DFT results

Crystal, System, Theory, Remark, Result
Ni(dmap)2 adsorbed on Ni/Si-terminated NiSi(111), dmap: 1-dimethylamino-2-propoxide, detailed balance with unit sticking on optB88-vdW//rev-vdW-DF2, "the same calculation in rev-vdW-DF2 missed its lab check on binding energies; some starts fell apart, so it may be short-lived", log10 of the rate constant for desorption in s⁻¹ at 200 °C -10.6; log10 of the rate constant for desorption in s⁻¹ at 300 °C -5.6; log10 of the rate constant for desorption in s⁻¹ at 400 °C -2.1
"ZrO2:(Gd,Ta) in the polar Pca2₁ phase, on 6.25% and 6.25% of cation sites respectively", "stress-free, one quasi-random Zr28Gd2Ta2O64 cell, single domain, axis 1 the long one and 3 along the polarization as counted from fluorite", r²SCAN, not checked against measurements, "piezoelectric coefficient d33 -2.2 pm/V; piezoelectric coefficient d31 -4.5 pm/V; piezoelectric coefficient d32 -2.8 pm/V; piezoelectric coefficient d15 -3.9 pm/V; piezoelectric coefficient d24 9.4 pm/V; d33,f of a substrate-clamped film along the c axis -4.35 pm/V"
N_O in amorphous In-Zn oxide (In:Zn = 2:1), "at an O site originally bonded to In at 2.11 Å, In at 2.14 Å, In at 2.16 Å, Zn at 2.39 Å, Fermi level at the conduction band minimum, against ½N2 and ½O2", DD-PBE0, "a learned potential made the glass; not checked against measurements, and a related check on crystals missed; a single hole may be bound too weakly; one site in one model", "defect formation energy, q = 0 4.85 eV"
"In-Ga-Zn oxide (amorphous, 4:2:3 metal atomic ratio)", "In atom (bonded to 6 O; 2.58 Å from the defect) at an O vacancy holding two H (charge +2; as one H on metal and a hydroxyl; the missing O was bonded to 3 In and 1 Zn; nearest metals In at 2.0 Å, Zn at 2.1 Å, In at 2.3 Å, In at 2.7 Å and Ga at 3.1 Å)", HSE06 on r²SCAN geometries, "such values missed their lab check, which had only other elements; a learned potential made the glass", ¹¹⁵In C_Q 284 MHz
rutile phase of TiO2, "(110) film at +2% biaxial strain, space group Ima2, the ideal rutile cell's axes a ≤ b, single domain at 0 K and fixed strain", GGA-PBEsol, "the same calculation in r2SCAN+rVV10 missed its lab check; functionals disagree on how polar it is; the cell is polar, so this may be a frozen ferroelectric's response; undoped rutile TiO2 comes out much too soft", orientationally averaged static dielectric constant 338; out-of-plane static κ 147; a-axis static dielectric constant 160; b-axis static dielectric constant 160; static permittivity εc 690
unsupported 5-cation-layer ZrO2 (111) slab cleaved from the centrosymmetric orthorhombic Pbcn phase, "indexed on a 5.0 × 5.6 × 5.2 Å cell, with 2 × (O replaced by NH) on each face per 48 Å² cell", r²SCAN+rVV10, not checked against measurements; the Pbcn crystal isn't quite a minimum; it may have no barrier to the lower form; only metastable, average cation Bader charge in cation layer 1 from the surface (averaged over both surfaces) 2.58 e; average cation Bader charge in cation layer 2 from the surface (averaged over both surfaces) 2.67 e; average cation Bader charge in cation layer 3 from the surface (averaged over both surfaces) 2.69 e
the reaction CH3CH(CH2)OH* → CH3C(CH2)OH* + H* on Mo(110), -, rev-vdW-DF2, not checked against measurements, "reaction energy E_rxn, non-interacting separate adsorbates -0.54 eV"
tetragonal polymorph of HfO2 (P42/nmc) with 3.12% of its cation sites taken by In and 3.12% by Nb, "stress-free, one quasi-random Hf30InNbO64 cell", r²SCAN+rVV10, not checked against measurements, ε∞ (mean) 4.79
gas-phase reaction MoCl4(thf)2 → MoCl3(thf)2 + Cl, thf: tetrahydrofuran, r²SCAN-D4//PBE0-D3(BJ), -, ΔH_diss(298 K) of the bond 310.7 kJ/mol
interstitial H near the monoclinic HfO2(001)/amorphous SiO2 interface, "1.6 Å into the amorphous SiO2 from interface 1, bonded to 1 O at charge +1, bonded to 1 Si at charge -1, Fermi level at the VBM of monoclinic HfO2, against H2 molecules", HISS, one site in one model; not checked against measurements, formation energy (q = +1) -4.84 eV
"SiI2OCH(CH3)2(ads) on TiSi2(021) (C49 structure, Si termination, a < c < b)", -, r²SCAN+rVV10//rev-vdW-DF2, the same calculation in rev-vdW-DF2 missed its lab check, "formation energy referenced to gas-phase CH4, H2O, SiH4, HI and H2 -1.30 eV"
"SiO2(101) (α-cristobalite, 4.9 single silanols/nm²)", "band of the O-H stretch of weakly hydrogen-bonded OH bonded to Si (one mode per cell) at the reacting site before the step O-HfCl3* + H2S → O-HfCl2(SH)* + HCl (earlier: HfCl4 binds at O-H and loses Cl as HCl), 1.6 nm² cell", GGA-PBEsol, not checked against measurements, surface-normal component of the infrared intensity per cell 140 km/mol